formula  symmetry  system  theory  result
zinc-blende silicon carbide  -  complex of Si-site P and C-site O, 3C polytype, charge +1, C3v symmetry, atom: the defect's O, with 3 Si as neighbours  HSE06 at r2SCAN's lattice  largest wavenumber from the one-atom partial Hessian (rest of the lattice frozen) 522 1/cm
BN  F-43m  O on N's site next to interstitial H, charge 0, C3v symmetry, atom: the defect's H, with 1 B as neighbours  r²SCAN  largest wavenumber from the one-atom partial Hessian (rest of the lattice frozen) 2992 1/cm; Einstein wavenumber along the intermediate principal axis (all other atoms fixed) 1859 1/cm; lowest principal Einstein frequency of the atom with the rest of the lattice held fixed 1849 1/cm
beta-gallium oxide  -  complex of O-site N and O-site C, charge +1, at a 3-fold site of O, C1 symmetry, atom: the defect's N, with 1 C and 2 Ga as neighbours  r²SCAN  largest wavenumber from the one-atom partial Hessian (rest of the lattice frozen) 1028 1/cm; Einstein wavenumber along the intermediate principal axis (all other atoms fixed) 672 1/cm; lowest principal Einstein frequency of the atom with the rest of the lattice held fixed 412 1/cm
HfZrO4 (HZO)  Pc  Hf-site Si, polar orthorhombic phase, Hf and Zr in alternate (001) planes, charge -1, C1 symmetry, atom: the defect's Si, with 3 O as neighbours  r²SCAN  largest wavenumber from the one-atom partial Hessian (rest of the lattice frozen) 546 1/cm; Einstein wavenumber along the intermediate principal axis (all other atoms fixed) 499 1/cm; lowest principal Einstein frequency of the atom with the rest of the lattice held fixed 423 1/cm
AlN (aluminum nitride)  -  complex of Al-site Be and Al-site Be, charge -1, Cs symmetry, atom: the defect's Be with the longer distance to its nearest N, with 4 N as neighbours  r²SCAN  largest wavenumber from the one-atom partial Hessian (rest of the lattice frozen) 586 1/cm; Einstein wavenumber along the intermediate principal axis (all other atoms fixed) 543 1/cm; lowest principal Einstein frequency of the atom with the rest of the lattice held fixed 479 1/cm
wurtzite GaN  P63mc  interstitial O, charge -2, C3v symmetry, atom: the defect's O, with 3 Ga and 1 N as neighbours  r²SCAN  largest wavenumber from the one-atom partial Hessian (rest of the lattice frozen) 613 1/cm; Einstein wavenumber along the intermediate principal axis (all other atoms fixed) 604 1/cm; lowest principal Einstein frequency of the atom with the rest of the lattice held fixed 487 1/cm
cubic yttrium oxide  -  complex of interstitial H and Y-site Ge, charge 0, C1 symmetry, atom: the defect's H, with 1 O and 2 Y as neighbours  r²SCAN  largest wavenumber from the one-atom partial Hessian (rest of the lattice frozen) 2860 1/cm; Einstein wavenumber along the intermediate principal axis (all other atoms fixed) 880 1/cm; lowest principal Einstein frequency of the atom with the rest of the lattice held fixed 722 1/cm
2H-molybdenum disulfide  P63/mmc  complex of Mo-site Re and S-site C, 2H polytype, at the measured lattice, charge -1, Cs symmetry, atom: the defect's C, with 1 Re and 2 Mo as neighbours  r²SCAN  largest wavenumber from the one-atom partial Hessian (rest of the lattice frozen) 619 1/cm; Einstein wavenumber along the intermediate principal axis (all other atoms fixed) 585 1/cm; lowest principal Einstein frequency of the atom with the rest of the lattice held fixed 563 1/cm
o-hafnium oxide  Pca21  complex of Hf-site Sr and O-site N, charge +2, at a 3-fold site of O, C1 symmetry, atom: the defect's N, with 2 O, 3 Hf and 1 Sr as neighbours  r²SCAN  largest wavenumber from the one-atom partial Hessian (rest of the lattice frozen) 891 1/cm; Einstein wavenumber along the intermediate principal axis (all other atoms fixed) 731 1/cm; lowest principal Einstein frequency of the atom with the rest of the lattice held fixed 369 1/cm
bixbyite indium oxide  -  complex of O-site N and O-site N, charge +2, C2 symmetry, atom: one of the defect's two N, with 1 N and 3 In as neighbours  r²SCAN  largest wavenumber from the one-atom partial Hessian (rest of the lattice frozen) 972 1/cm; Einstein wavenumber along the intermediate principal axis (all other atoms fixed) 380 1/cm; lowest principal Einstein frequency of the atom with the rest of the lattice held fixed 291 1/cm
monoclinic zirconia  -  complex of Zr-site Sr and O-site Cl, charge +3, at a 3-fold site of O, C1 symmetry, atom: the defect's Cl, with 4 O, 3 Zr and 1 Sr as neighbours  HSE06 at r2SCAN's lattice  Einstein frequency along the stiffest axis (all other atoms fixed, 72-site supercell, single k-point) 494 1/cm
θ-alumina  -  complex of interstitial H and an Al vacancy defect, charge 0, C1 symmetry, atom: the defect's H, with 1 O as neighbours  r²SCAN  largest wavenumber from the one-atom partial Hessian (rest of the lattice frozen) 3603 1/cm; Einstein wavenumber along the intermediate principal axis (all other atoms fixed) 906 1/cm; lowest principal Einstein frequency of the atom with the rest of the lattice held fixed 508 1/cm
diamond-cubic Ge  Fd-3m  Ga on Ge's site next to interstitial F, at the measured lattice, charge 0, C1 but nearly Cs symmetry, atom: the defect's F, with 1 Ge and 1 Ga as neighbours  r²SCAN  largest wavenumber from the one-atom partial Hessian (rest of the lattice frozen) 529 1/cm; Einstein wavenumber along the intermediate principal axis (all other atoms fixed) 201 1/cm; lowest principal Einstein frequency of the atom with the rest of the lattice held fixed 93 1/cm